{"formula": "orthorhombic InBa₂Si", "sg": "Amm2", "xc": "r²SCAN", "electronic density of states at the Fermi level N(EF) [per eV per atom]": 0.48}
{"formula": "orthorhombic ZnIr₂Ta", "sg": "Pmmm", "xc": "r²SCAN", "electronic density of states at the Fermi level N(EF) [per eV per atom]": 0.41}
{"formula": "rhombohedral Pt₂Li₃Ge₂", "sg": "R3̄m", "xc": "r²SCAN", "electronic density of states at the Fermi level N(EF) [per eV per atom]": 0.30}
{"formula": "cubic AlPdSi", "sg": "F4̄3m", "xc": "r²SCAN", "electronic density of states at the Fermi level N(EF) [per eV per atom]": 0.32}
{"formula": "Fe4Si", "sg": "I4/m", "xc": "r²SCAN", "electronic density of states at the Fermi level N(EF) [per eV per atom]": 0.47}
{"formula": "rhombohedral GaPt₈Ba₃", "sg": "R3m", "xc": "r²SCAN", "electronic density of states at the Fermi level N(EF) [per eV per atom]": 0.31}
{"formula": "rhombohedral Al₈GdEu₃", "sg": "R3m", "xc": "r²SCAN", "electronic density of states at the Fermi level N(EF) [per eV per atom]": 0.59}
{"formula": "PdInGa5", "sg": "P4/mmm", "xc": "r²SCAN", "electronic density of states at the Fermi level N(EF) [per eV per atom]": 0.41}
{"formula": "orthorhombic Y₂Si", "sg": "Pnma", "xc": "r²SCAN", "electronic density of states at the Fermi level N(EF) [per eV per atom]": 0.37}
{"formula": "tetragonal RhRu₂Y₅", "sg": "I4/mcm", "xc": "r²SCAN", "electronic density of states at the Fermi level N(EF) [per eV per atom]": 0.53}
{"formula": "Sr2Ag4Zn", "sg": "P21/m", "xc": "r²SCAN", "electronic density of states at the Fermi level N(EF) [per eV per atom]": 0.39}
{"formula": "rhombohedral La₄S₃", "sg": "R3̄m", "xc": "r²SCAN+rVV10", "electronic density of states at the Fermi level N(EF) [per eV per atom]": 0.46}
{"formula": "orthorhombic AuY₃Te₂", "sg": "Fddd", "xc": "r²SCAN+rVV10", "electronic density of states at the Fermi level N(EF) [per eV per atom]": 0.70}
{"formula": "cubic Zn₃Ru", "sg": "Pm3̄m", "xc": "r²SCAN", "electronic density of states at the Fermi level N(EF) [per eV per atom]": 0.33}
{"formula": "monoclinic ZnAu₈Pd₂", "sg": "C2/m", "xc": "r²SCAN", "electronic density of states at the Fermi level N(EF) [per eV per atom]": 0.31}
{"formula": "hexagonal Hg₂Ca", "sg": "P6/mmm", "xc": "r²SCAN", "electronic density of states at the Fermi level N(EF) [per eV per atom]": 0.42}
{"formula": "monoclinic SnIrLa₂", "sg": "P2₁/m", "xc": "r²SCAN", "electronic density of states at the Fermi level N(EF) [per eV per atom]": 0.74}
{"formula": "orthorhombic Al₃Pt", "sg": "Cmcm", "xc": "r²SCAN", "electronic density of states at the Fermi level N(EF) [per eV per atom]": 0.27}
{"formula": "cubic ZrHf₃BN₃", "sg": "Pm3̄m", "xc": "r²SCAN", "electronic density of states at the Fermi level N(EF) [per eV per atom]": 0.26}
{"formula": "rhombohedral Rh₂Cs₃O₆", "sg": "R3̄", "xc": "r²SCAN", "electronic density of states at the Fermi level N(EF) [per eV per atom]": 0.11}
{"formula": "Sc6PdAl5", "sg": "Cmmm", "xc": "r²SCAN", "electronic density of states at the Fermi level N(EF) [per eV per atom]": 0.61}
{"formula": "tetragonal AuPdY", "sg": "I4mm", "xc": "r²SCAN", "electronic density of states at the Fermi level N(EF) [per eV per atom]": 0.47}
{"formula": "hexagonal Pt₃Nd₇", "sg": "P6₃mc", "xc": "r²SCAN", "electronic density of states at the Fermi level N(EF) [per eV per atom]": 1.09}
{"formula": "Hf3Zr3NbN8", "sg": "R-3m", "xc": "r²SCAN", "electronic density of states at the Fermi level N(EF) [per eV per atom]": 0.26}
{"formula": "orthorhombic SnZn₂", "sg": "Imm2", "xc": "r²SCAN", "electronic density of states at the Fermi level N(EF) [per eV per atom]": 0.27}
{"formula": "LuNiP", "sg": "P63/mmc", "xc": "r²SCAN", "electronic density of states at the Fermi level N(EF) [per eV per atom]": 0.38}
{"formula": "orthorhombic In₆PdRhBa₂", "sg": "Immm", "xc": "r²SCAN", "electronic density of states at the Fermi level N(EF) [per eV per atom]": 0.34}
{"formula": "orthorhombic In₄PdBa", "sg": "Pmma", "xc": "r²SCAN", "electronic density of states at the Fermi level N(EF) [per eV per atom]": 0.32}
{"formula": "tetragonal Pt₅La₂B", "sg": "I4mm", "xc": "r²SCAN", "electronic density of states at the Fermi level N(EF) [per eV per atom]": 0.23}
{"formula": "tetragonal Cu₄Sr₂GeP₃", "sg": "P4̄m2", "xc": "r²SCAN", "electronic density of states at the Fermi level N(EF) [per eV per atom]": 0.33}
{"formula": "trigonal MnLiTeO₆", "sg": "P312", "xc": "r²SCAN", "electronic density of states at the Fermi level N(EF) [per eV per atom]": 0.43}
{"formula": "orthorhombic AmLiRbO₃", "sg": "Cmcm", "xc": "r²SCAN", "electronic density of states at the Fermi level N(EF) [per eV per atom]": 0.27}